Within r2SCAN+rVV10, In2S3 (diindium trisulfide) in R-3c, rhombohedral is found to have a m*_DOS,e of 0.11 m₀, a density of states effective mass of holes mdh of 3.33 m₀, a minimum interband spacing to the next-higher band over near-edge electron states of 1.54 eV, an electron effective mass in the lightest direction of 0.11 m₀, a heaviest principal electron mass of 0.11 m₀ and an abs(Ec↑ − Ec↓) of 0.00 eV.